Simulation summary

Task: estimate the ωB97M-V/SMD//B3LYP-D4 result for the aqueous SiH2(GeH3)-GeH3 + HF2⁻ reaction (Si–Ge cleavage, SiGe cluster model) (4 extra explicit H2O, [etchant] = 1 M, associative pathway) (remark: this method missed its lab check; no saddle was found, so a constrained structure stands in for it).
Answer: ΔE(TS2, Si–Ge cleavage) relative to separated reactants 25.9 kJ mol⁻¹

Q: What does ωB97M-V/SMD//B3LYP-D4 give for the aqueous oxidation of the Zn-Te bond of Zn(OH)(H2O)2-TeH (a cluster model of ZnTe) by H2O2 (3 further explicit waters, etchant at 1 mol/L, multistep oxidation) (remark: this method missed its lab check; probably too high, as this functional overestimates saddles with a long O-O bond; includes the metal's uptake of water; the metal may hold too few waters)?
A: The electronic energy of the second transition state relative to the separated reactants, Te-O forms, Zn-Te breaks, O-O breaks and H transfer is 24.8 kJ mol⁻¹.

Task: estimate the ωB97M-V/SMD//B3LYP-D4 result for the aqueous NbO(OH)2-ONbO(OH)2 + F⁻ reaction (Nb–O cleavage, Nb2O5 cluster model) (with 3 extra explicit water molecules and 1 M etchant, route where the new group first attaches to the metal) (remark: this method missed its lab check; no saddle was found, so a constrained structure stands in for it; includes the metal's uptake of water; the metal may hold too few waters; forms with a further bridge, which can be much lower, were left out).
Answer: ΔE(TS2, Nb–O cleavage) relative to separated reactants -103.7 kJ mol⁻¹

Task: estimate the ωB97M-V/SMD//B3LYP-D4 result for HCl attack on a Sn(OH)-OSnOH cluster representing SnO with Sn–O bond rupture in aqueous medium (with 3 extra waters treated explicitly, 1 mol L⁻¹ preassembled etchant, metal first coordinates the incoming group) (remark: this method missed its lab check; no saddle was found, so a constrained structure stands in for it; includes the metal's uptake of water; the metal may hold too few waters; forms with a further bridge, which can be much lower, were left out).
Answer: ΔE(TS2, Sn–O cleavage) relative to separated reactants -154.1 kJ mol⁻¹

Q: What does ωB97M-V/SMD//B3LYP-D4 give for the aqueous cleavage of the Ge-O bond of Ge(GeH3)3-OH (a cluster model of germanium) by acid hydrolysis with H3O⁺ (3 further explicit waters, etchant at 1 mol/L, associative path) (remark: this method missed its lab check; the vibrations don't confirm a saddle)?
A: The ΔE(TS2, Ge–O cleavage + H transfer) vs. separated reactants is -28.5 kJ mol⁻¹.

Task: estimate the ωB97M-V/SMD//B3LYP-D4 result for the aqueous Si(SiH3)2(OH)-GeH3 + HF2⁻ reaction (Si–Ge cleavage, SiGe cluster model) (3 extra explicit H2O, [etchant] = 1 M, associative pathway) (remark: this method missed its lab check; no saddle was found, so a constrained structure stands in for it).
Answer: ΔE(TS2, Si–Ge cleavage) relative to separated reactants -21.3 kJ mol⁻¹